GaTi3N2 (P6_3/mmc), Ni in dilute solid solution by DFT (PBEsol) → heat of solution of nickel on the gallium sublattice 0.54 eV, Ga-site substitutional solution enthalpy of Ni at solute saturation 1.12 eV, misfit volume of substitutional nickel on the gallium sublattice -2.1 Å3